Formula, Case, Method, Remark, Piezoelectric strain coefficient d33 [pm/V], Piezoelectric strain coefficient d31 [pm/V], Piezoelectric strain coefficient d15 [pm/V], "d33,f piezo coefficient of a clamped thin film (c-axis direction) [pm/V]"
"Sr and Ge co-doped wurtzite AlN (12.5% and 12.5% of cation sites, respectively)", "unstressed single-domain crystal, disorder represented by a single Al36Sr6Ge6N48 quasirandom cell", HSE06, the same calculation in r2SCAN+rVV10 missed its lab check, 5.1, -2.2, -4.1, 3.70